First-principles data

crystal & space group & case & method & net moment [μB per atom] \\
\hline
Zr4Cr2IrRh & P4/mmm & on the lattice of Nb4Cr2IrRh & WC & 0.1 \\
tetragonal YFeB & P4/nmm, No. 129 & +1% biaxial strain in the (001) plane & WC & 0.2 \\
tetragonal SrMnAs & P4/nmm, No. 129 & at 4.5 GPa & GGA-PBEsol & 0.6 \\
SnReS4 & C2/m & at 6 GPa & r2SCAN+rVV10 & 0.0 \\
hexagonal NiCoPd$_{3}$Al & P-6m2, No. 187 & - & TASK & 0.5 \\
rhombohedral MnNi$_{2}$Al$_{4}$ & R-3m, No. 166 & - & GGA-PBEsol & 0.3 \\
monoclinic MoAu$_{4}$ & C2/m, No. 12 & +1% biaxial strain in the (010) plane & r²SCAN & 0.0 \\
trigonal VSn$_{3}$Se$_{8}$ & P-3m1, No. 164 & - & HSE06+D3(BJ) & 0.2 \\